Calculated properties

Q: What does r2SCAN meta-GGA give for trigonal MoBS (P-3m1)?
A: The mean atomic volume is 13.8 A^3/atom.

Task: estimate the r2SCAN+rVV10 result for trigonal Li3ScMo2Ir6 (P-3m1).
Answer: mean atomic volume 13.9 A^3/atom